| crystal | space group | functional | remark | result |
|---|---|---|---|---|
| SrYGa | Cmcm | r²SCAN | - | C11 71.8 GPa; C12 16.1 GPa; C13 21.3 GPa; C22 34.2 GPa; C23 10.2 GPa; C33 77.1 GPa |
| Rh$_{5}$MgSc$_{4}$ | P4/mmm | r²SCAN | - | DOS at E$_{F}$ 0.26 per eV per atom |
| TlBS$_{3}$ | Cc | HSE06 | - | computed bandgap energy 2.55 eV |
| MnBa$_{2}$O$_{4}$ | Pnma | r2SCAN+U | - | maximum spin moment within an atomic sphere 2.30 μB; E(best non-AM order) − E(best AM order) -5.1 meV per magnetic atom |
| VScAs | Pnma | r²SCAN | - | abs(C$_{Q}$) for V 3.06 MHz; position of the highest-frequency peak in the vanadium NQR spectrum 0.654 MHz; V$_{zz}$(As) -1.88 ×10²¹ V/m²; asymmetry parameter η of the As EFG tensor 0.07; abs(C$_{Q}$) for As 14.1 MHz; position of the highest-frequency peak in the arsenic NQR spectrum 7.06 MHz |
| LuInO3 | P63cm | r²SCAN | - | K$_{0}$ 166 GPa |
| AgLi$_{2}$KI$_{4}$ | I$\bar{4}$2m | r2SCAN+rVV10 | - | energy above the convex hull 50 meV atom⁻¹; crystal binding energy relative to isolated atoms 2.77 eV per atom; density ρ 4.09 g/cm^3; formation enthalpy with spin-orbit coupling -1.109 eV per atom |
| C$_{6}$H$_{5}$N$_{3}$O$_{4}$ | P$\bar{1}$ | r2SCAN+rVV10 shifted to the HSE06 gap | - | direct absorption onset at α = 1 μm⁻¹ 3.26 eV; computed absorption onset relative to the band gap 0.01 eV; direct absorption onset at α = 10 μm⁻¹ 3.31 eV; direct absorption coefficient at 589 nm 0.00 per μm; limiting efficiency of a 0.5-micrometre-thick solar cell based on the direct absorption spectrum 2.5 % |
| IrRu$_{2}$W | Cmcm | r²SCAN | - | free-carrier plasma frequency 4.78 eV; Fermi velocity v$_{F}$ (rms) 4.31 ×10⁵ m/s; λ × ρ$_{0}$ 10.8 ×10⁻¹⁶ Ω m²; minimum plasma frequency 4.75 eV; maximum plasma energy ħω_p 4.84 eV; ρλ product along the best axis 10.3 ×10⁻¹⁶ Ω m² |
| Co$_{8}$Mg | I4/mmm | r²SCAN | - | Mg local moment -0.09 μB |
| ThSnI6 | P-31c | HSE06 | - | computed bandgap energy 2.34 eV |
| Pr2Cu2O5 | Pbam | r²SCAN | - | B/G 2.33; speed of sound (longitudinal) 5.46 km/s; transverse sound velocity 2.85 km/s; Debye-averaged speed of sound 3.19 km/s; Debye temperature θ$_{D}$ 413 K; amorphous limit of the lattice thermal conductivity 1.2 W/mK |
| Ac$_{3}$As$_{2}$Se | Immm | r2SCAN+rVV10 | - | interband imaginary permittivity ε″ at 3 eV 4.7; interband imaginary permittivity ε″ at 5 eV 8.8 |
| NaNiSO$_{4}$F | C2/c | r2SCAN+U | - | K$_{0}$ 75 GPa |
| C16H13NO4S | P-1 | r2SCAN+rVV10 | - | V$_{zz}$(N) -9.23 ×10²¹ V/m²; asymmetry parameter η of the N EFG tensor 0.38; abs(C$_{Q}$) for N 4.56 MHz; position of the highest-frequency peak in the nitrogen NQR spectrum 3.85 MHz; V$_{zz}$(S) 5.04 ×10²¹ V/m²; asymmetry parameter η of the S EFG tensor 0.39 |
| AgAl4 | I4/mmm | r²SCAN | - | free-carrier plasma frequency 9.09 eV; Fermi velocity v$_{F}$ (rms) 12.4 ×10⁵ m/s; λ × ρ$_{0}$ 7.75 ×10⁻¹⁶ Ω m²; minimum plasma frequency 7.35 eV; maximum plasma energy ħω_p 9.85 eV; ρλ product along the best axis 6.80 ×10⁻¹⁶ Ω m² |
| AlZn$_{3}$K$_{2}$F$_{12}$ | R$\bar{3}$m | r²SCAN | - | spontaneous magnetization 0.042 T; spin polarisation P(E$_{F}$) -14 % |
| Ti$_{2}$SrBaO$_{6}$ | I4mm | r²SCAN | - | pressure coefficient of the band gap dE_g/dP 5.4 meV/GPa; computed bandgap volume deformation potential α$_{V}$ -0.73 eV; computed derivative of the smallest direct gap with respect to ln V -0.73 eV; K 134 GPa |
| La2Rh4AgSn3 | P-4m2 | r²SCAN | - | V$_{zz}$(La) 4.71 ×10²¹ V/m²; asymmetry parameter η of the La EFG tensor 0.73; abs(C$_{Q}$) for La 23.4 MHz; position of the highest-frequency peak in the lanthanum NQR spectrum 4.74 MHz; V$_{zz}$(Ag) 1.50 ×10²¹ V/m²; asymmetry parameter η of the Ag EFG tensor 0.00 |
| LiVFeSi | F-43m | HSE06 | - | computed bandgap energy 1.18 eV |
| Bi$_{3}$PtBa | Pmn2$_{1}$ | r2SCAN+rVV10 | - | Fermi-level density of states g(E$_{F}$) in the presence of SOC 0.50 per eV per atom |
| Al$_{2}$In$_{3}$Ti$_{3}$ | P$\bar{6}$2m | r²SCAN | - | mean net atomic charge of Ti from Bader analysis 0.91 e; mean net atomic charge of In from Bader analysis -0.51 e; mean net atomic charge of Al from Bader analysis -0.59 e |
| Fe$_{3}$NiSr$_{4}$O$_{12}$ | Im$\bar{3}$m | r2SCAN+U | - | DOS at E$_{F}$ 0.22 per eV per atom |
| CuAg2Zn8 | C2/m | r²SCAN | - | interband imaginary permittivity ε″ at 0.5 eV 69; interband imaginary permittivity ε″ at 0.75 eV 46; interband imaginary permittivity ε″ at 1 eV 35; interband imaginary permittivity ε″ at 1.25 eV 36; interband imaginary permittivity ε″ at 1.5 eV 32; interband imaginary permittivity ε″ at 2 eV 20 |
| SrBaTeS | R3m | r²SCAN | - | r²SCAN bandgap excluding SOC 1.95 eV |
| MnHf$_{4}$Sb$_{2}$ | I4/mcm | r²SCAN | - | Fermi-level DOS projected onto Hf 5d orbitals (per eV per Hf atom) 0.71; Fermi-level DOS projected onto Mn 3d orbitals (per eV per Mn atom) 0.53; Fermi-level DOS projected onto Sb 5s orbitals (per eV per Sb atom) 0.007; Fermi-level DOS projected onto Sb 5p orbitals (per eV per Sb atom) 0.075 |
| MnFr$_{2}$Br$_{6}$ | Fm$\bar{3}$m | r2SCAN+U+rVV10 | - | position of the highest-frequency peak in the bromine NQR spectrum 159 MHz |
| double perovskite HoNaCs$_{2}$Cl$_{6}$ | - | r2SCAN+rVV10 | 4f levels left out | pressure coefficient of the band gap dE_g/dP -18.3 meV/GPa; computed bandgap volume deformation potential α$_{V}$ 0.46 eV; computed derivative of the smallest direct gap with respect to ln V 0.46 eV; K 25.0 GPa |
| CeAsS | Pnma | r²SCAN | - | K$_{0}$ 70 GPa |
| FeY$_{4}$B$_{14}$ | P4/mnc | r²SCAN | - | volume 10.3 A^3/atom |
| WNiRhPt3 | Cmcm | r²SCAN | - | volume 14.4 A^3/atom |
| CdMgTe$_{2}$ | R3m | HSE06 | - | computed bandgap energy 2.22 eV |